First-principles data

C10H8BrN3O2 (P21/m, No. 11), -2% equibiaxial strain in (001) | TPSSh | calculated smallest direct gap: 3.106 eV
LaAuS2 (Pc, No. 7) | MACE-MPA-0+D3(BJ) (machine-learned potential) | minimum optical phonon frequency ω_min at the Γ point (imaginary modes negative): 26.24 cm-1
Ge2Sb2Se5 (Cm, No. 8), ε = +1.5% along [100], all other strain components zero | r2SCAN meta-GGA (remark: doubtful: the cells may differ in a second way, such as a distortion that only some of them made, so their differences needn't come from the stated change) | E(ε) − E(0): 1.564 meV per atom | tension-positive uniaxial stress: 0.064 GPa
ScCsMo2O8 (P-3m1, No. 164) | MACE-MPA-0 (machine-learned potential) | V/N: 21.5 Å^3/atom
β-CuCNS (R3m) | DSH | calculated VBM–CBM gap: 4.69 eV [measured: optical gap = 3.6 eV (β, p-type, absorption edge at 345 nm, diffuse reflectance)]
YRu4Pb6 (I-42m, No. 121), same cell size and shape as YRu4Sn6 | AM05 | DOS near E_F (about ±0.4 eV): 0.623 states/eV per atom
Ti2SiMoC4 (P3m1, No. 156), -3% equibiaxial strain in (0001) | r2SCAN meta-GGA | out-of-plane strain normal to (0001): 2.306 %
UNiSn5 (P4/mmm, No. 123) | DFT (PBEsol) | DOS near E_F (about ±0.2 eV): 1.376 states/eV per atom | spin polarisation of the electronic states near the Fermi level: 54.34 % | maximum site-projected spin moment: 2.035 μ_B
Ti3Co2NiSi3 (Cm, No. 8), +0.75% equibiaxial strain in (001) | r2SCAN meta-GGA | lattice parameter along the a axis: 13.25 Å | unit-cell parameter b: 3.840 Å | c-axis lattice parameter: 5.673 Å | crystal density: 5.165 g/cm^3 | nearest-neighbor distance averaged over all atoms: 2.369 Å | shortest center-to-vertex distance in the Co coordination polyhedron: 2.322 Å
hexagonal ZrO (P-62m), +1.5% biaxial strain in the (0001) plane, other dimensions held | BLYP | DOS near E_F (about ±0.2 eV): 0.080 states/eV per atom | E(ε) − E(0): 7.463 meV per atom | average in-plane stress (σ_xx + σ_yy)/2 (tensile > 0): 5.613 GPa
CoIrAl (F-43m, No. 216), ++− spin pattern | r2SCAN meta-GGA | magnetic moment per atom: 0.25 μB/atom
Sc2TaCo (Imm2, No. 44), +1% equibiaxial strain in (010) | r2SCAN meta-GGA | V/N: 18.4 Å^3/atom